First-principles data

* α-cristobalite SiO2(101) with 4.9 single silanols per nm², band of the O-H stretch of weakly hydrogen-bonded OH bonded to Si (the lower in wavenumber of 2 such; one mode per cell) at the reacting site before the step Ge-O-H* + HfCl4 → Ge-O-HfCl3* + HCl (earlier: GeCl4 binds at O-H and loses Cl as HCl, then H2O replaces the grafted group's Cl with OH, releasing HCl (three times)), 1.6 nm² cell: PBEsol (remark: not checked against measurements; rough, from few k-points) infrared intensity (per cell, summed over both in-plane directions) 540 km/mol
* (2×1)-reconstructed Si(100) surface with each dimer atom capped by a single H, band of the antisymmetric C-H stretch of CH3 bonded to N (one mode per cell) at the reacting site after the step Si-H* + Hf(NEtMe)4 → Si-NEtMe* + HfH(NEtMe)3, computational cell 1.2 nm² in area: r2SCAN+rVV10 (remark: not checked against measurements; the product may have lower forms) infrared intensity (per cell, field normal to the surface) 3.9 km/mol